First-principles data

formula  case  functional  remark  Mo-Mo bond length (min) [Å]  length of the longest molybdenum–molybdenum bond [Å]  Mo–N bond length to the adsorbate [Å]  Mo–Si bond length to the adsorbate [Å]
bare Mo(110) surface  surface Mo atom (bonded to 10 Mo, and to N and Si of the adsorbate; 0.2 Å above the adsorbate-free surface's top heavy atom; one of 2 alike) beside intact adsorbed SiH2(NHtBu)2, θ = 0.65 nm⁻²  r2SCAN+rVV10  at best metastable, as a reacted form is lower  2.67  3.26  2.51  2.88